First-principles data

- Cs₃NbO₈ [I4̄2m, #121]: vdW-DF-cx mean atomic volume 18.5 Å^3/atom
- Sc2Nb2AuAg [P1], Cm order: r2SCAN computed band gap 0.00 eV